Computed values

- OH adsorbed on Mo(110), supercell area of 1.12 nm²: r2SCAN+rVV10//rev-vdW-DF2 (remark: at best metastable in rev-vdW-DF2) adlayer formation energy per adsorbate at 15.2/nm², with gaseous H2O and H2 as reference states -1.24 eV